Computed values

## rock-salt zinc monoxide, Fe_Zn, site fraction 1/16
PBEsol results
remark: doubtful: the run may have ended in a false, metastable or unconverged electronic or spin state
ΔE_sub: 1.5 eV

## Ta8Rh (space group I4/mmm)
r2SCAN+SOC results
average DOS within approximately ±0.4 eV of the Fermi level: 0.897 states/eV per atom